{"formula": "rock-salt SrS", "sg": "Fm-3m", "case": "-1.5% biaxial strain in the (001) plane", "xc": "GW (G₀W₀@PBE)", "calculated smallest direct gap [eV]": 4.302, "experiment": "unstrained SrS (NaCl structure, Fm-3m): smallest direct gap 4.83 eV (2 K, at X)"}
{"formula": "BeTe", "sg": "F-43m", "case": "+2.25% biaxial strain in the (001) plane, other dimensions held", "xc": "HSE06@PBE", "calculated smallest direct gap [eV]": 4.378, "experiment": "unstrained BeTe (zinc blende, F-43m): smallest direct gap 4.1 eV (300 K, optical reflection)"}